Calculated properties

formula & system & method & remark & reaction energy for dissociation at 0 K [eV] \\
\hline
gas-phase dissociation Si(SiMe3)F3⁻ → SiF3⁻ + SiMe3 & - & ωB97M-V//ωB97X-D3(BJ) & not checked against measurements; the ion is at best metastable; a dipole-bound anion wouldn't show in this basis & 0.81 \\
the gas-phase dissociation MoO(acac)2⁻ → MoO(acac) + acac⁻ & acac: acetylacetonato & ωB97M-V//ωB97X-D3(BJ) & not checked against measurements; a ground state's spin is unsure & 2.00 \\
gas-phase dissociation AlMe3(PH3)⁻ → AlMe2(PH3) + CH3⁻ & - & ωB97M-V//ωB97X-D3(BJ) & not checked against measurements; the ion is at best metastable; a dipole-bound anion wouldn't show in this basis & 3.38 \\
gas-phase dissociation Al(CH2tBu)Cl2⁻ → Al(CH2tBu)Cl⁻ + Cl & - & ωB97M-V//ωB97X-D3(BJ) & not checked against measurements & 4.26 \\
the gas-phase dissociation SnCl2(OtBu)⁺ → SnCl(OtBu)⁺ + Cl & - & ωB97M-V//ωB97X-D3(BJ) & not checked against measurements; the ion is at best metastable & 2.79 \\
gas-phase dissociation iPr-fmd⁻ → (CH3)2CHNCH + NiPr⁻ & parent molecule: the neutral radical of the N,N'-diisopropylformamidinato ligand & ωB97M-V//ωB97X-D3(BJ) & not checked against measurements & 5.37 \\
gas-phase dissociation SbH2(NHMe)⁺ → SbH2⁺ + NHMe & - & ωB97M-V//ωB97X-D3(BJ) & not checked against measurements & 2.83 \\
the gas-phase dissociation Hhfac⁻ → CF3C(O)CHC(CF2)OH⁻ + F & parent molecule: hexafluoroacetylacetone (enol) & ωB97M-V//ωB97X-D3(BJ) & not checked against measurements & 3.74 \\
gas-phase dissociation TaO(OMe)3⁺ → Ta(OMe)3⁺ + O & - & ωB97M-V//ωB97X-D3(BJ) & not checked against measurements & 4.25 \\
the gas-phase dissociation MoH2F4⁺ (rearranged) → MoH2F3 + F⁺ & - & ωB97M-V//ωB97X-D3(BJ) & not checked against measurements & 12.83 \\
gas-phase dissociation Co(C2Me2)(CO)(NO)⁺ → Co(C2Me2)(CO) + NO⁺ & C2Me2: 2-butyne & ωB97M-V//ωB97X-D3(BJ) & not checked against measurements; far from the other functionals; spin-contaminated & 4.30 \\
gas-phase dissociation GeH3(OtBu)⁺ → GeH2(OtBu) + H⁺ & - & ωB97M-V//ωB97X-D3(BJ) & not checked against measurements & 7.87 \\
the gas-phase dissociation AsCl2(NHMe)⁺ → AsCl(NHMe) + Cl⁺ & - & ωB97M-V//ωB97X-D3(BJ) & not checked against measurements; the ion is at best metastable & 7.36 \\
gas-phase dissociation InCl3(OMe2)⁺ → InCl3 + Me2O⁺ & - & ωB97M-V//ωB97X-D3(BJ) & not checked against measurements & 0.66 \\
gas-phase dissociation Ru(O2CH)⁺ → Ru + O2CH⁺ (rearranged) & - & ωB97M-V//ωB97X-D3(BJ) & not checked against measurements; an atom's spin-orbit lowering may be too small & 3.66 \\
gas-phase elimination of atomic hydrogen from BH₃⁺ yielding BH₂⁺ & - & ωB97M-V//ωB97X-D3(BJ) & not checked against measurements & 0.81 \\
the gas-phase dissociation AlH2(OiPr)⁻ → AlH2 + OiPr⁻ & - & ωB97M-V//ωB97X-D3(BJ) & not checked against measurements & 3.35 \\
gas-phase dissociation GeCl2(NEt2)⁻ → GeCl(NEt2)⁻ + Cl & - & ωB97M-V//ωB97X-D3(BJ) & not checked against measurements & 4.49 \\
the gas-phase dissociation SnHBr⁻ → SnH⁻ + Br & - & ωB97M-V//ωB97X-D3(BJ) & not checked against measurements & 3.62 \\
the gas-phase dissociation ZrCl3(NEt2)⁺ → ZrCl3 + NEt2⁺ (rearranged) & - & ωB97M-V//ωB97X-D3(BJ) & not checked against measurements & 0.59 \\
gas-phase dissociation tBuNHNH2⁺ → CH3C(CH2)(CH3)NHNH2⁺ (rearranged) + H & parent molecule: tert-butylhydrazine & ωB97M-V//ωB97X-D3(BJ) & not checked against measurements & 1.76 \\
gas-phase dissociation CMe2⁻ → CMe + CH3⁻ & - & ωB97M-V//ωB97X-D3(BJ) & not checked against measurements & 3.71 \\
Cl⁻ + TiBr₃ dissociation channel of isolated TiClBr₃⁻ & - & ωB97M-V//ωB97X-D3(BJ) & not checked against measurements; unsure, as CCSD(T) disagrees & 3.26 \\
the gas-phase dissociation SnF(NH2)⁻ → SnF⁻ + NH2 & - & ωB97M-V//ωB97X-D3(BJ) & not checked against measurements & 2.82 \\